cubic InAl$_{3}$N$_{4}$ (space group P-43m), V$_{N}^{×}$ center, 32-atom supercell, referenced to the pure elements by MACE-MPA-0+D3(BJ) (machine-learned potential) => defect formation enthalpy ΔH$_{f}$ 3.6 eV
tetragonal Zr$_{2}$GeSiS$_{2}$ (space group P-4m2), V$_{Ge}^{×}$ center, 24-atom supercell, referenced to the pure elements by PET-OMat-S (machine-learned potential) => defect formation enthalpy ΔH$_{f}$ 1.9 eV
hexagonal Al$_{5}$Ni$_{2}$ (space group P6$_{3}$/mmc), N$_{i}^{×}$ center, 28-atom host supercell, Ni-rich regime by r2SCAN (remark: doubtful) => defect formation enthalpy ΔH$_{f}$ -0.5 eV
orthorhombic NbTiGe$_{4}$ (space group Amm2), C$_{i}^{×}$ center, 30-atom supercell, referenced to the pure elements by rev-vdW-DF2 (remark: doubtful: it includes the strain energy of another functional's geometry) => defect formation enthalpy ΔH$_{f}$ 2.7 eV